Computed values

- hydroxylated monoclinic ZrO2(-111), with 4.5 bridging OH per nm², tricarbonyl(trimethylenemethane)ruthenium adsorbed on a full inhibitor layer of (dimethylamino)trimethylsilane (bound by SiMe3(NMe2) + H* → SiC3H9* + C2H7N; 3.0 per nm²), 1.33 nm² cell, gas at 10 Pa: transition-state theory on ωB97M-V//r²SCAN+rVV10 (remark: not checked against measurements; with estimated vibrations) log10(equilibrium coverage) of the molecularly adsorbed species at 250 °C, as a fraction of sites and with reactions neglected -9.6
- gas-phase dissociative ionization e⁻ + HfF4(SMe2) → HfF3(SMe2)⁺ + F + 2 e⁻: r²SCAN-D4//ωB97X-D3(BJ) (remark: not checked against measurements) thermodynamic energy threshold E_thr at 0 K 12.64 eV
- the Σ3 (7 7 -11)/(-5 -5 13)[1-10] asymmetric tilt grain boundary in fcc Rh: DFT (PBEsol) (remark: the same calculation in r2SCAN missed its lab check) excess energy of the grain boundary per unit area 1.278 J/m^2
- one Cr atom on free-standing pristine monolayer 1H-MoSe2: r²SCAN+rVV10 (remark: not checked against measurements; assumes that the spin changes freely) permeation barrier across the sheet, referenced to the landing site 1.87 eV
- gas-phase dissociation CF2ClCF2Cl⁻ (much stretched) → CF2ClCF2 + Cl⁻, parent molecule: 1,2-dichlorotetrafluoroethane: ωB97M-V//ωB97X-D3(BJ) (remark: not checked against measurements) 0 K dissociation energy 0.75 eV
- HfBr4 on a-SiO2 with 2.1 OSiMe3 and 2.1 OH per nm², molecularly adsorbed at 0.69 per nm²: ωB97M-V//r²SCAN+rVV10 (remark: not checked against measurements; distant slab atoms move, so it may depend on the cell's size; one small patch, and a learned potential made the glass; the surface is metastable, as it has a lower form) adsorbate binding energy Eb (more negative = stronger binding) -1.62 eV
- splitting of Hf(NH2)Cl3* into HfCl3* + NH2* on the mixed hafnium/nitrogen-terminated HfN(100) surface: harmonic transition-state theory on optB88-vdW//rev-vdW-DF2 (remark: the same calculation in rev-vdW-DF2 missed its lab check on barriers; the program warned about an electronic state) log10 k_fwd (s⁻¹) at 200 °C -3.0, log10 k_fwd (s⁻¹) at 300 °C -0.2, log10 k_fwd (s⁻¹) at 400 °C 1.8, base-10 logarithm of the per-site reverse rate constant in s⁻¹ at 300 °C and unit coverages 11.5
- Ti(cyclo[CCHCHCHCH])Cl3 adsorbed on Al-terminated Al3Ti(110): RPBE//rev-vdW-DF2 (remark: the same calculation in rev-vdW-DF2 missed its lab check) E_f (vs. Ti(s), CH4(g), HCl(g), H2(g)) 2.30 eV